First-principles data

CsKCd2F6 (space group P4/mmm) | r²SCAN | theoretical bandgap 4.0 eV
α-BeI2 | HSE06 | theoretical bandgap 4.8 eV
Ba2PbAmO6 (space group P-1) | HSE06 | theoretical bandgap 2.0 eV
Li2Ba2SbAs (space group P-6m2) | r²SCAN+rVV10 | theoretical bandgap 1.1 eV
KCaH3 (space group Pnma) | HSE06 | theoretical bandgap 4.5 eV
ZnScMo3O8 (space group Cc) | HSE06 | theoretical bandgap 1.6 eV
Ba2FeTaO6 (space group Fm-3m) | GW (G₀W₀@r²SCAN) | theoretical bandgap 3.5 eV
SrCaHgAs2 (space group Cmc21) | r²SCAN+rVV10 | theoretical bandgap 0.5 eV
Ag3TaTe4 (space group P-43m) | HSE06 | theoretical bandgap 1.9 eV
RbAg2SbS4 (space group P3221) | HSE06 | theoretical bandgap 1.7 eV
Sc5AsS4 (space group Immm) | HSE06 | theoretical bandgap 0.0 eV
ScCuAl5 (space group P4/mmm) | r²SCAN | theoretical bandgap 0.0 eV
V12AuGa3 (space group Pmmm) | r²SCAN | theoretical bandgap 0.0 eV
K3IF8 (space group I4/mmm) | HSE06 | theoretical bandgap 5.5 eV
KGd2NbO6 (space group C2/m) | HSE06 | theoretical bandgap 5.3 eV
C14H18N2Ni2O14 (space group P-1) | HSE06 | theoretical bandgap 4.0 eV